Simulation summary

Formula; Space group; System; Functional; Remark; Result
Sc2GeI2; R-3m; -; r2SCAN+rVV10; -; mean atomic volume 28.2 Å^3/atom
monoclinic Sr2SiO4; -; O-site C, crystallographic site 4e, x/a = 0.35, y/b = 0.23, z/c = 0.82; hybrid DFT (HSE06); further charges may be stable; "trap level Et − Ev (1-/2-) 4.54 eV; trap depth Ec − Et (1-/2-) 1.80 eV"
grossite (Al4CaO7); -; Ca-site Li; DD-RSH-CAM; -; "acceptor ionization energy (0/1-) 2.51 eV; trap depth Ec − Et (0/1-) 5.77 eV"
WZnO4; P21/c; (11-1) slab, top layer 2 O, then O, from the bulk band edges; hybrid DFT (HSE06); -; E_vac − E_VBM 7.69 eV